Calculated properties

Formula & Space group & Case & Method & Remark & Result & observed \\
\hline
h-BN & P63/mmc & -0.8% uniaxial strain along [1-100] & GFN1-xTB (tight binding) & - & lowest optical phonon at the zone centre (negative if imaginary) 18.38 cm⁻¹ & - \\
t-hafnium oxide & - & +1% biaxial strain in the (001) plane & GGA-PBEsol & doubtful & static dielectric constant 120.7 & HfO2 (phase not stated): static permittivity 25 (gate dielectric) \\
WN & P63mc & +1.2% biaxial strain in the (10-10) plane & GGA-PBE & - & density of states within about 0.2 eV of the Fermi level 0.654 states/eV per atom; mean Fermi velocity 4.073 10⁵ m/s & - \\
SnSi₄C₂Ge₃ & Cm & -2% uniaxial strain along [001] & GGA-PBEsol & - & volume 17.0 Å³/atom & - \\